Compound  System  Functional  Remark  Defect formation energy E^f[X^q] for q = 0 [eV]  Defect formation energy E^f[X^q] for q = -1 [eV]  Defect formation energy E^f[X^q] for q = -2 [eV]
interstitial O2 in amorphous InGaZnO_x (In:Ga:Zn = 3:2:1)  averaged over sites bordering voids, Fermi level at the bottom of the conduction band, O2 gas as reference  HSE06  a learned potential made the glass; not checked against measurements, and a related check on crystals missed; without dispersion  1.21  0.62  0.29